With r2SCAN, we obtain for Mn6Ge5 [C2/m] an enthalpy of formation of -0.10 eV/atom.